[BEEF-vdW on rescaled rev-vdW-DF2 geometries] substitutional B at the Mo site 3.1 Å below the Si-terminated (112) surface of tetragonal MoSi2, off-site relaxation of B (remark: the same calculation in rev-vdW-DF2 missed its lab check on pure metals; a host atom moved far off its site; metastable, as the impurity lies lower away from the site): substitution energy (B taken from gaseous BH3 minus 3/2 H2, Mo returned to solid Mo) = 2.87 eV
[PBEsol ΔSCF on r²SCAN+rVV10 geometries] hydroxyl-covered monoclinic HfO2(-111) with OH densities of 2.3 nm⁻² (terminal) and 2.3 nm⁻² (bridging), Si atom (in Cl5Si2; bonded to 2 Cl and Si, and to 2 O of the surface) of the adsorbed product of the step O-H* + Si2Cl6 → O-Si(SiCl3)Cl2* + HCl (SiCl3 = trichlorosilyl), surface coverage 0.76 nm⁻² (remark: not checked against measurements; the product may have lower forms): core-level Si 2p3/2 binding-energy shift (relative to Si bonded to 3 Cl and Si in gaseous Si2Cl6) = -2.36 eV
[ωB97X-D3(BJ)] SiH3SiH2 + HBr abstraction channel of the gas-phase Br + Si2H6 reaction: Br-H distance (new bond in the second product) = 1.42 Å, Br-H Mayer bond order (new bond in the second product) = 0.99, Hirshfeld charge on the Br in the second product = -0.10 e
[r²SCAN with semicore states] amorphous indium zinc oxide with an atomic In:Zn ratio of 2:1, Zn atom (bonded to 4 O at 1.96 to 2.10 Å), quenched structure 2, no defects (remark: such values missed their lab check; a learned potential made the glass): quadrupole coupling C_Q of ⁶⁷Zn = 30.5 MHz
[r²SCAN+rVV10] pristine TiN(100), reaction [C2H3O2]* + Mo(MeCp)(CO)2(NO) → [C2H3O2]Mo(MeCp)(CO)(NO)* + CO (Mo(MeCp)(CO)2(NO) = dicarbonyl(methylcyclopentadienyl)(nitrosyl)molybdenum) at a full inhibitor layer of acetic acid (bound by AcOH → C2H3O2* + ½ H2; 5.6 per nm²), 1.78 nm² surface unit cell (remark: not checked against measurements; other bonds change too): reaction energy (from the separated reactants to the adsorbed products) = 1.45 eV, reaction energy (from the separated reactants to the separated products) = 1.63 eV
[r²SCAN+rVV10//rev-vdW-DF2] reaction 1/2 [IrCl3]2(g) + 3 HCOOH(g) → Ir(s) + 3 CO2(g) + 3/2 H2(g) + 3 HCl(g) (remark: this method missed its lab check, putting depositions too far uphill): electronic reaction energy = -1.80 eV, reaction free energy with each gas at 1 bar (200 °C) = -4.63 eV, reaction free energy with each gas at 1 bar (300 °C) = -5.10 eV, reaction free energy with each gas at 1 bar (400 °C) = -5.58 eV
[DFT (r2SCAN)] low quartz (SiO2), complex of a F atom occupying an O lattice site and a Si vacancy defect (F_{O}–Vac_{Si}), most stable geometry for each charge state (remark: depends on the cell's size; not checked against measurements): relaxation volume (charge -1, Fermi level at the valence band top) = -1.0 Å³, relaxation volume (charge -1, Fermi level at the conduction band bottom) = -15.9 Å³, slope of the formation energy with tensile biaxial strain in the (001) plane (charge -1, Fermi level at the valence band top) = -75 meV/%, slope of the formation energy with tensile strain under uniaxial stress along [100] (charge -1, Fermi level at the valence band top, minimum over orientations) = -46 meV/%, slope of the formation energy with tensile strain under uniaxial stress along [100] (charge -1, Fermi level at the valence band top, maximum over orientations) = -9 meV/%
[B2GP-PLYP-D3(BJ)//ωB97X-D3(BJ)] gas-phase DEA reaction GeFBr2 + e⁻ → GeBr2⁻ + F (remark: not checked against measurements): thermochemical threshold energy at 0 K = 1.65 eV
[r²SCAN+rVV10 with HSE06 band edges] zinc blende GaSb (F-43m, no. 216), Si atom occupying a Ga lattice site (Si_{Ga}), growth conditions chosen to minimise the dopant's formation energy, chemical potentials of 0 eV (Si) and -0.42 eV (Ga) referenced to the elements (remark: an unsure finite-size correction; not checked against measurements): formation energy with Fermi level at valence band top (charge +1) = 0.30 eV, formation energy with Fermi level at valence band top (charge -1) = 2.48 eV, formation energy with Fermi level in mid gap = 0.74 eV
[r²SCAN+rVV10] GaAs(110), with one OH on each top Ga and one H on each top As, etch step *Ga + *OH + HF(g) + HF(g) → *Ga-F + HF(g) + H2O(g) (HF turning OH into H2O, with a second HF as the proton's relay), surface unit cell of 1.35 nm² (remark: the surface is metastable, as it has a lower form): Ga-F distance at the transition state (a bond that the reaction forms) = 3.08 Å, F-H distance at the transition state (a bond that the reaction forms) = 1.25 Å, O-H distance at the transition state (a bond that the reaction forms) = 1.06 Å, F-H distance at the transition state (a bond that the reaction breaks, shorter of two) = 1.05 Å, F-H distance at the transition state (a bond that the reaction breaks, longer of two) = 1.32 Å, O-Ga distance at the transition state (a bond that the reaction breaks) = 1.91 Å
[PBE0-D3(BJ)/SMD//B3LYP-D4] the aqueous cleavage of the Si-O bond of SiF3-OB(OH)3⁻ (a cluster model of borosilicate glass) by HF with H3O⁺, 3 further explicit waters, etchant at 1 mol/L, its parts already together, associative path (remark: this method missed its lab check; the change with temperature is unreliable): log10 of the Eyring rate per bond in s⁻¹ (80 °C, 1 mol/L of preassociated etchant) = 8.0
[scalar-relativistic Hartree-Fock] an isolated pair of neutral Li and Ge atoms, lowest electronic state found, spin-unrestricted (remark: unlike r2SCAN's): net number of unpaired spins (1.4 Å apart) = 3
[ωB97X-D3(BJ)] the product complex of the gas-phase ligand exchange TiCl4 + Al(C2H5)3 → Ti(C2H5)Cl3 + Al(C2H5)2Cl, singlet: Al-Cl distance (bond that the reaction forms) = 2.27 Å, Al-Cl Mayer bond order (bond that the reaction forms) = 0.63
[DFT-PBEsol] TaN (Fm-3m, no. 225), randomly distributed H_N substitutional defects, 12.0 defects per 100 lattice sites, i.e. 24% of the N sublattice (remark: the perfect host distorts too): density of states at the Fermi level = 0.29 states/(eV atom)
[BEEF-vdW on rescaled rev-vdW-DF2 geometries] F in place of one Rh atom 4.3 Å below the Al/Rh-terminated RhAl(110) surface (remark: the same calculation in rev-vdW-DF2 missed its lab check on pure metals): substitution energy (F taken from gaseous HF minus ½ H2, Rh returned to solid Rh) = 3.23 eV
[PBEsol + non-self-consistent spin-orbit coupling on rescaled r²SCAN geometries] PtAl (P213, no. 198), self-supporting film (orientation (100), thickness 1.71 nm), 14 atomic layers, both surfaces Al/Pt-terminated and cut 0.92 Å above the next Al/Pt plane, T = 300 K, transport along the lower-conductivity in-plane <100> direction (remark: not checked against measurements): ballistic conductance per width = 4.58 G₀/nm, ballistic conductance per cross-sectional area = 0.208 ×10¹⁵ S/m², ratio to the bulk's ballistic conductance per area = 1.05, ratio to the bulk's conductivity (at the same constant relaxation time) = 0.984
[a collision-limit estimate on CCSD(T)//PBE0-D3(BJ)] gas-phase reaction Mn(MeCp)(CO)3 → Mn(MeCp)(CO)2 + CO (remark: not checked against measurements; a ground state's spin is unsure): log10 of an upper bound on the high-pressure rate constant in s⁻¹ (200 °C) = -6.1, log10 of an upper bound on the high-pressure rate constant in s⁻¹ (300 °C) = -1.7, log10 of an upper bound on the high-pressure rate constant in s⁻¹ (400 °C) = 1.3
[r²SCAN+rVV10//rev-vdW-DF2] reaction Mo((CH3)3CN)2(N(CH3)2)2(g) + 6 H2(g) → Mo(s) + 2 CH3NCH2(g) + N2(g) + 8 CH4(g) (remark: this method missed its lab check, putting depositions too far uphill): electronic reaction energy = -3.03 eV, reaction free energy with each gas at 1 bar (200 °C) = -5.91 eV, reaction free energy with each gas at 1 bar (300 °C) = -6.58 eV, reaction free energy with each gas at 1 bar (400 °C) = -7.22 eV
[DFT (r2SCAN)] monoclinic ZrO2 (P21/c), Bi on Zr's site, in its lowest form at each charge (remark: not checked against measurements): lowest principal value of the elastic dipole (positive if it expands the crystal) (charge +1, Fermi level at the valence band top) = -0.2 eV, middle principal value of the elastic dipole (positive if it expands the crystal) (charge +1, Fermi level at the valence band top) = 5.0 eV, highest principal value of the elastic dipole (positive if it expands the crystal) (charge +1, Fermi level at the valence band top) = 5.9 eV
[DD-PBE0] hydrogen interstitial in low-density a-InGaZnO4 with a density of 5.53 g cm⁻³, sample #3 (168 atoms), Fermi level at the CBM, relative to ½H2 (remark: a learned potential made the glass; not checked against measurements): formation energy at the most stable site (charge +1) = -0.45 eV, formation energy at the most stable site (charge -1, counting only the hydride at -1) = 0.09 eV
[r²SCAN ΔSCF on r²SCAN+rVV10 geometries] uncovered (110) face of tungsten, B atom (bonded to 4 H and B, and to 2 W of the surface) of intact adsorbed B2H6, surface coverage 0.88 nm⁻² (remark: not checked against measurements; partly dissociated, with a bond stretched by over 18%; at best metastable, as a reacted form is lower): core-level B 1s binding-energy shift (relative to B bonded to 4 H and B in gaseous B2H6, after adding the adsorbate-free surface's work function) = -1.51 eV, initial-state part of the B 1s shift (relative to B bonded to 4 H and B in gaseous B2H6, after adding the adsorbate-free surface's work function) = 2.24 eV, final-state (screening) part of the B 1s shift (relative to B bonded to 4 H and B in gaseous B2H6, after adding the adsorbate-free surface's work function) = -3.75 eV
[DFT (r2SCAN)] amorphous Ga-Zn oxide (Ga:Zn = 2:1), Ga atom (neighbours O at 1.86, 1.87, 1.91 and 2.11 Å; nearest metal Ga at 2.65 Å; 4.86 Å from the defect) at an O vacancy holding one H (charge 0; as H on metal; the missing O was bonded to 2 Ga and 2 Zn; nearest metals Zn at 1.7 Å, Ga at 2.1 Å, Zn at 2.4 Å, Ga at 2.5 Å and Ga at 3.5 Å) (remark: a learned potential made the glass; this form is never the stable one in HSE06): net s spin on the atom (in its PAW sphere) = 0.043 electrons, net p spin on the atom (in its PAW sphere) = 0.030 electrons, net d spin on the atom (in its PAW sphere) = 0.014 electrons
[B2GP-PLYP-D3(BJ)//ωB97X-D3(BJ)] gas-phase dissociation Hmmp → mmp + H, parent molecule: 1-methoxy-2-methyl-2-propanol, mmp: 1-methoxy-2-methyl-2-propoxyl radical (remark: not checked against measurements): bond dissociation energy at 0 K = 4.49 eV
[DFT-PBEsol] B2 RuAl (Pm-3m), Sn on Al's site (remark: not checked against measurements): relaxation volume = 6.4 Å³, slope of the formation energy with tensile biaxial strain in the (001) plane = -92 meV/%, slope of the formation energy with tensile strain under uniaxial stress along [100] = -31 meV/%
[DFT (r2SCAN)] H interstitial in an amorphous Ga-Zn mixed oxide (Ga:Zn = 1:1 by moles of metal), q = +1, hydroxyl with O–Ga = 1.85 Å and O–Zn = 2.01 Å, next O at 1.57 Å from H (remark: a learned potential made the glass; this method's wavenumbers just missed their lab check): harmonic O-H stretch wavenumber = 2877 cm-1, O-H bond length = 1.007 Å, Bader charge of H = 0.63 e
[hybrid DFT (HSE06)] diamond cubic Si (Fd-3m), Se on Si's site next to a vacancy of Si, net spin 2 μB at charge 0 and 1 μB at charge -1 (remark: the spin is unsure; such values missed their lab check): emission width at 0 K (hole capture at charge -1) = 0.14 eV
[PBEsol + non-self-consistent spin-orbit coupling on rescaled r²SCAN geometries] WC (P-6m2, no. 187), self-supporting film (orientation (0001), thickness 4.12 nm), conduction along [11-20] at 300 K, 29 layers of atoms, each face ending in tungsten (remark: not checked against measurements): ballistic conductance per width (Fermi level shifted by -0.2 eV) = 20.5 G₀/nm, ballistic conductance per width (Fermi level shifted by -0.1 eV) = 18.9 G₀/nm, ballistic conductance per width (Fermi level shifted by +0.1 eV) = 15.1 G₀/nm, ballistic conductance per width (Fermi level shifted by +0.2 eV) = 13.4 G₀/nm
[r²SCAN+rVV10] one Ni atom on suspended single-layer 1H-MoSe2 with a vacancy cluster of one Mo plus three nearest-neighbour Se atoms, cut from the top face (remark: this method missed its lab check): binding energy (at its deepest site, against the free atom, positive if bound) = 5.09 eV, energy relative to bulk Ni (at its deepest site) = -0.24 eV, energy relative to an adatom on the pristine sheet (at its deepest site) = -2.25 eV
[transition-state theory on optB88-vdW//r²SCAN+rVV10] OH-terminated amorphous Ta2O5 (4.7 OH nm⁻²), tetrakis(dimethylamido)hafnium adsorbed on a full inhibitor layer of butanethiol (bound by BuSH + OH* → C4H9S* + H2O; 3.1 per nm²), less one molecule per cell,, 1.27 nm² surface unit cell (remark: not checked against measurements; one patch of a glass that a learned potential made; the slab has a lower form; with estimated vibrations): Arrhenius activation energy of molecular desorption (250 °C) = 1.51 eV, log10 of the rate constant of molecular desorption in s⁻¹ (150 °C) = 5.8, log10 of the rate constant of molecular desorption in s⁻¹ (250 °C) = 9.2, log10 of the rate constant of molecular desorption in s⁻¹ (350 °C) = 11.6
[ωB97M-V/SMD//B3LYP-D4] the aqueous cleavage of the B-O bond of B(OH)2-OSi(OH)3 (a cluster model of borosilicate glass) by two HF, 3 further explicit waters, etchant at 1 mol/L, its parts already together, associative path (remark: this method missed its lab check): electronic energy of the product complex relative to the separated reactants = -77.5 kJ/mol
[ωB97M-V/C-PCM//B3LYP-D4] the aqueous cleavage of the Ga-O bond of Ga(OH)2(H2O)-OGa(OH)2(H2O) (a cluster model of Ga2O3) by HF2⁻ with NH4⁺, 3 further explicit waters, etchant at 1 mol/L, its parts already together, a path on which the metal first binds the new group (remark: this method missed its lab check; the change with temperature is unreliable; the metal has fewer neighbors than in many solids, so may react far more easily than its film; the metal may hold too few waters; ωB97M-V's barriers on metals are below measured ones; forms with a further bridge, which can be much lower, were left out): log10 of the Eyring rate per bond in s⁻¹ (80 °C, 1 mol/L of preassociated etchant) = 8.6
[rev-vdW-DF2//r²SCAN+rVV10] clean Si(001)-2x1, reaction SiH4(g) → SiH3* + H* (dissociative adsorption; SiH3 goes to the C atom and H to the Si atom) at the two atoms of one dimer (bare Si and bare C), surface cell area 2.36 nm² (remark: not checked against measurements): adsorption energy before reaction (negative if bound) = -0.25 eV, reaction energy (from the separated reactants to the product) = -2.04 eV